DFT results

We ran r2SCAN on ZnIn2GeN4 in I-42m (at 600 K) and found that its phonon thermal conductivity in the a direction inside one 100 nm grain is 9.4 W m-1 K-1, its intragrain lattice thermal conductivity along b for a grain size of 100 nm is 9.4 W m-1 K-1 and its κ_L ∥ c (within one 100 nm grain) is 7.9 W m-1 K-1.
When SrCaS2 in P4/nmm (at 600 K) is calculated with r²SCAN+rVV10, the phonon thermal conductivity in the a direction inside one 100 nm grain is 3.8 W m-1 K-1, the intragrain lattice thermal conductivity along b for a grain size of 100 nm is 3.8 W m-1 K-1 and the κ_L ∥ c (within one 100 nm grain) is 2.1 W m-1 K-1.
When Cr1 F8 In2 Ti1 in P-1 (evaluated at temperature T = 300 K) is calculated with r²SCAN+U+rVV10, the phonon thermal conductivity in the a direction inside one 100 nm grain is 1.6 W m-1 K-1, the intragrain lattice thermal conductivity along b for a grain size of 100 nm is 0.93 W m-1 K-1 and the κ_L ∥ c (within one 100 nm grain) is 1.9 W m-1 K-1.
When Cu1 Ir1 S4 Sn1 in Imma (evaluated at temperature T = 300 K) is calculated with r2SCAN, the phonon thermal conductivity in the a direction inside one 100 nm grain is 3.5 W m-1 K-1, the intragrain lattice thermal conductivity along b for a grain size of 100 nm is 4.5 W m-1 K-1 and the κ_L ∥ c (within one 100 nm grain) is 3.5 W m-1 K-1.
When Ca6CoN5 in P63/mcm (at 300 K) is calculated with r2SCAN, the phonon thermal conductivity in the a direction inside one 100 nm grain is 3.8 W m-1 K-1, the intragrain lattice thermal conductivity along b for a grain size of 100 nm is 3.8 W m-1 K-1 and the κ_L ∥ c (within one 100 nm grain) is 3.9 W m-1 K-1.
When Ag1 Cr1 S2 Se2 Sn1 in Imm2 (evaluated at temperature T = 600 K) is calculated with r2SCAN, the phonon thermal conductivity in the a direction inside one 100 nm grain is 0.91 W m-1 K-1, the intragrain lattice thermal conductivity along b for a grain size of 100 nm is 1.1 W m-1 K-1 and the κ_L ∥ c (within one 100 nm grain) is 0.86 W m-1 K-1.
We ran r²SCAN+rVV10 on Cs2 Na1 P2 Sc1 in Ibam (evaluated at temperature T = 300 K) and found that its phonon thermal conductivity in the a direction inside one 100 nm grain is 1.3 W m-1 K-1, its intragrain lattice thermal conductivity along b for a grain size of 100 nm is 0.69 W m-1 K-1 and its κ_L ∥ c (within one 100 nm grain) is 2.1 W m-1 K-1.
When Cu1 La1 P2 Zn1 in P3m1 (evaluated at temperature T = 300 K) is calculated with r2SCAN, the phonon thermal conductivity in the a direction inside one 100 nm grain is 4.9 W m-1 K-1, the intragrain lattice thermal conductivity along b for a grain size of 100 nm is 4.9 W m-1 K-1 and the κ_L ∥ c (within one 100 nm grain) is 2.0 W m-1 K-1.
When SrSnS3 in Cmcm (at 300 K) is calculated with r2SCAN, the phonon thermal conductivity in the a direction inside one 100 nm grain is 3.7 W m-1 K-1, the intragrain lattice thermal conductivity along b for a grain size of 100 nm is 1.5 W m-1 K-1 and the κ_L ∥ c (within one 100 nm grain) is 2.6 W m-1 K-1.
We ran r2SCAN on B1 Cu1 Se2 in Pna2_1 (evaluated at temperature T = 600 K) and found that its phonon thermal conductivity in the a direction inside one 100 nm grain is 1.9 W m-1 K-1, its intragrain lattice thermal conductivity along b for a grain size of 100 nm is 1.8 W m-1 K-1 and its κ_L ∥ c (within one 100 nm grain) is 2.1 W m-1 K-1.
We ran r2SCAN on Pr(SO4)Cl in P21/c (at 300 K) and found that its phonon thermal conductivity in the a direction inside one 100 nm grain is 1.0 W m-1 K-1, its intragrain lattice thermal conductivity along b for a grain size of 100 nm is 1.0 W m-1 K-1 and its κ_L ∥ c (within one 100 nm grain) is 0.85 W m-1 K-1.
We ran r2SCAN on Al2SiO4F2 in Pnma (at 600 K) and found that its phonon thermal conductivity in the a direction inside one 100 nm grain is 8.1 W m-1 K-1, its intragrain lattice thermal conductivity along b for a grain size of 100 nm is 7.7 W m-1 K-1 and its κ_L ∥ c (within one 100 nm grain) is 8.1 W m-1 K-1.
We ran r2SCAN on Ga4 O7 Sn1 in Pmn2_1 (evaluated at temperature T = 300 K) and found that its phonon thermal conductivity in the a direction inside one 100 nm grain is 2.1 W m-1 K-1, its intragrain lattice thermal conductivity along b for a grain size of 100 nm is 2.6 W m-1 K-1 and its κ_L ∥ c (within one 100 nm grain) is 2.7 W m-1 K-1.
We ran r2SCAN on N2 O1 Sr3 Zn1 in P4/mmm (evaluated at temperature T = 600 K) and found that its phonon thermal conductivity in the a direction inside one 100 nm grain is 2.1 W m-1 K-1, its intragrain lattice thermal conductivity along b for a grain size of 100 nm is 2.1 W m-1 K-1 and its κ_L ∥ c (within one 100 nm grain) is 2.3 W m-1 K-1.
We ran r²SCAN+rVV10 on O4 W1 Zn1 in C2/c (evaluated at temperature T = 300 K) and found that its phonon thermal conductivity in the a direction inside one 100 nm grain is 6.7 W m-1 K-1, its intragrain lattice thermal conductivity along b for a grain size of 100 nm is 0.91 W m-1 K-1 and its κ_L ∥ c (within one 100 nm grain) is 6.6 W m-1 K-1.
We ran r²SCAN+rVV10 on Ge1 K1 Nd1 S4 in P2_1 (evaluated at temperature T = 600 K) and found that its phonon thermal conductivity in the a direction inside one 100 nm grain is 0.67 W m-1 K-1, its intragrain lattice thermal conductivity along b for a grain size of 100 nm is 0.56 W m-1 K-1 and its κ_L ∥ c (within one 100 nm grain) is 0.36 W m-1 K-1.
We ran r2SCAN on Mg1 O6 Pt1 Sr2 in R-3 (evaluated at temperature T = 300 K) and found that its phonon thermal conductivity in the a direction inside one 100 nm grain is 1.7 W m-1 K-1, its intragrain lattice thermal conductivity along b for a grain size of 100 nm is 1.7 W m-1 K-1 and its κ_L ∥ c (within one 100 nm grain) is 2.0 W m-1 K-1.
When Rb2 S5 Si2 in C2/c (evaluated at temperature T = 300 K) is calculated with r²SCAN+rVV10, the phonon thermal conductivity in the a direction inside one 100 nm grain is 0.47 W m-1 K-1, the intragrain lattice thermal conductivity along b for a grain size of 100 nm is 0.40 W m-1 K-1 and the κ_L ∥ c (within one 100 nm grain) is 0.40 W m-1 K-1.
When Fe1 Mg1 O14 P4 V1 in P1 (evaluated at temperature T = 600 K) is calculated with r²SCAN+U, the phonon thermal conductivity in the a direction inside one 100 nm grain is 1.9 W m-1 K-1, the intragrain lattice thermal conductivity along b for a grain size of 100 nm is 1.6 W m-1 K-1 and the κ_L ∥ c (within one 100 nm grain) is 1.4 W m-1 K-1.
We ran r²SCAN+rVV10 on Ba1 In2 Te4 in P4/nbm (evaluated at temperature T = 600 K) and found that its phonon thermal conductivity in the a direction inside one 100 nm grain is 0.52 W m-1 K-1, its intragrain lattice thermal conductivity along b for a grain size of 100 nm is 0.52 W m-1 K-1 and its κ_L ∥ c (within one 100 nm grain) is 0.85 W m-1 K-1.
When Al2 Ba2 Ca1 P4 in C2/m (evaluated at temperature T = 600 K) is calculated with r²SCAN+rVV10, the phonon thermal conductivity in the a direction inside one 100 nm grain is 1.3 W m-1 K-1, the intragrain lattice thermal conductivity along b for a grain size of 100 nm is 2.3 W m-1 K-1 and the κ_L ∥ c (within one 100 nm grain) is 0.94 W m-1 K-1.
When Na2ZnGe2S6 in Cc (at 300 K) is calculated with r2SCAN, the phonon thermal conductivity in the a direction inside one 100 nm grain is 0.51 W m-1 K-1, the intragrain lattice thermal conductivity along b for a grain size of 100 nm is 0.66 W m-1 K-1 and the κ_L ∥ c (within one 100 nm grain) is 0.60 W m-1 K-1.
When MnBO3 in C2/c (at 600 K) is calculated with r²SCAN+U, the phonon thermal conductivity in the a direction inside one 100 nm grain is 5.1 W m-1 K-1, the intragrain lattice thermal conductivity along b for a grain size of 100 nm is 8.5 W m-1 K-1 and the κ_L ∥ c (within one 100 nm grain) is 3.4 W m-1 K-1.
We ran r2SCAN on zircon-type PrVO4 (evaluated at temperature T = 600 K) and found that its phonon thermal conductivity in the a direction inside one 100 nm grain is 3.3 W m-1 K-1, its intragrain lattice thermal conductivity along b for a grain size of 100 nm is 3.3 W m-1 K-1 and its κ_L ∥ c (within one 100 nm grain) is 4.3 W m-1 K-1.